Within optB88-vdW, rutile SnO₂ (P4₂/mnm) (-0.8% strain applied along the [001] axis) (remark: doubtful: the gap is so narrow that the bands may be crossed or inverted) is found to have a computed smallest direct gap of 0.120 eV. As measured, SnO2 (P42/mnm) has a band gap of 3.6 eV (n-type). Sb2O2Te (R3m) was studied in HSE06@PBE, where its computed smallest direct gap equals 1.161 eV.